Computed values

| Compound | Space group | System | Theory | Remark | Result | measured |
|---|---|---|---|---|---|---|
| CsGaP2 | P21, monoclinic | temperature: 300 | derived from AMSET without the carriers' screening of phonons (r²SCAN's bands fitted to HSE06's, with spin-orbit coupling), and from the phonons' Boltzmann equation (r²SCAN) | - | figure of merit zT at 900 K and optimal hole doping, with κl scaled from its 300 K value 1.42 | - |
| N-Nb2O5 | C2/m | - | HSE06 | without LO-TO splitting | highest phonon wavenumber at q = 0 (without LO–TO splitting) 1045 cm^-1 | Nb2O5 (H, P2/m): highest zone-centre phonon 995 cm⁻¹ (298 K) |